Crystal; Space group; Case; Method; Remark; Highest optical phonon frequency at Γ [cm^-1]; expt.
In3Te4; R-3m; -; rVV10; without LO-TO splitting; 138; -
Pb4GeSn3; Amm2; -1.6% equibiaxial strain in (010); PBEsol; without LO-TO splitting; 190; -
Mg6Ti2NbPb3; C2/m; -; r2SCAN; without LO-TO splitting; 294; -
Pb2SnF8; C2/m; -; r2SCAN; without LO-TO splitting; 585; -
InPb; P4/mmm; using the InSn cell parameters; SevenNet-0 (machine-learned potential); without LO-TO splitting; 75; -
In2SnS; I-42d; -; PET-OMAD-S (machine-learned potential); without LO-TO splitting; 225; -
VSe2; P63mc; on the lattice of VS2; rVV10; without LO-TO splitting; 370; -
Sr2CdI6; C2/m; using the Sr2MgI6 cell parameters; rVV10; without LO-TO splitting; 149; -
Ge3Si3C2; Pmm2; P = 1.5 GPa; HSE06; without LO-TO splitting; 664; -
ZrTiSe4; P2/m; -; r2SCAN+D3(BJ); without LO-TO splitting; 288; -
H2HgF4; C2/m; P = 1.5 GPa; r2SCAN+D3(BJ); "doubtful: two programs disagree under rVV10; without LO-TO splitting"; 2531; -
Mo2SSe2Te; Pm; +1% equibiaxial strain in (001); HSE06+D3; without LO-TO splitting; 416; -
LuPd2Ag; P4/mmm; using the ScPd2Ag cell parameters; PET-OMat-S (machine-learned potential); without LO-TO splitting; 188; -
InBi2O4Br; P4/mmm; -; r2SCAN; without LO-TO splitting; 554; -
Rh2O3(II)-type gallia; -; -2% uniaxial strain parallel to [001]; MACE-MPA-0 (machine-learned potential); without LO-TO splitting; 704; unstrained Ga2O3 (β, C2/m): highest zone-centre phonon 766.7 cm⁻¹ (298 K, Ag(10), highest Raman-active mode)
Na2LiRhH6; P-3m1; -; PET-MAD-S 1.6 (machine-learned potential); without LO-TO splitting; 1890; -
Sn2GeSi; C2; -1.2% uniaxial strain parallel to [100]; PBEsol; without LO-TO splitting; 434; -
Sr2NbO4; I4/mmm; -; HISS; without LO-TO splitting; 638; -
blue gold (AuIn2); -; +1.5% [110] uniaxial strain, lateral dimensions fixed; PBEsol; without LO-TO splitting; 117; -
Zr2Fe2Al; Immm; +3% uniaxial strain along [100]; SevenNet-l3i5 (machine-learned potential); without LO-TO splitting; 297; -
Rh2In2Sn; P-3m1; -3% equibiaxial strain in (0001); HSEsol; without LO-TO splitting; 236; -
L12 TiPd3; Pm-3m; -0.75% equibiaxial strain in (111); HSE06; without LO-TO splitting; 230; -
MnHgS2; Pmc21; -; PET-OMat-S (machine-learned potential); "not the ground state; without LO-TO splitting"; 283; -
RbScMgBr6; P312; -; PBEsol; without LO-TO splitting; 292; -